Calculated properties

crystal & case & functional & remark & height above the sheet's mid-plane [Å] \\
\hline
one Hf atom on free-standing monolayer GaSe with one Se vacancy in the upper face & where it lands from above & r2SCAN+rVV10 & this method missed its lab check & 2.84 \\